Computed values

r²SCAN run on B32 LiAl finished: NN Li–Al separation = 2.75 Å, nearest-neighbour spacing d(Li–Li) = 2.75 Å
r²SCAN run on tetragonal In14GaSn [P4/mmm, #123] finished: NN In–Ga separation = 3.22 Å, nearest-neighbour spacing d(In–In) = 3.25 Å, NN In–Sn separation = 3.28 Å
r²SCAN run on cubic Mg4PdAg [F-43m, #216] finished: NN Mg–Pd separation = 2.62 Å, NN Mg–Ag separation = 2.79 Å
r²SCAN run on tetragonal Ca2Pd4BiSb3 [P-4m2, #115] finished: NN Pd–Sb separation = 2.57 Å, NN Pd–Bi separation = 2.76 Å, NN Ca–Pd separation = 3.40 Å